At the B3LYP-D4/C-PCM level, the second transition state in the aqueous cleavage of the Ge-Ge bond of Ge(OH)3-GeH3 (a cluster model of germanium) by HF with H3O⁺ (3 further explicit waters, etchant at 1 mol/L, its parts already together, associative path; at this point: Ge-Ge breaks and 2 H transfers) shows a Ge-Ge distance (bond to the leaving group) of 3.571 Å and a magnitude of the imaginary frequency of 53 cm-1.
At the DFT-r2SCAN level, an O atom (bonded to 2 In and 1 Ga; to 3 In and 1 Ga without the defect; 3.66 Å from the defect) at interstitial H (charge -1; as a hydroxyl; nearest metals Ga at 2.5 Å, Ga at 2.6 Å, In at 2.7 Å, In at 3.2 Å and Ga at 3.2 Å) in amorphous In-Ga oxide (In:Ga = 1:2) (remark: such values missed their lab check; a learned potential made the glass; metals trap two of the electrons, and in HSE06 such forms are almost never as stable as charge +1) shows a quadrupole coupling C_Q of ¹⁷O of 5.46 MHz and a field-gradient asymmetry η of 0.30.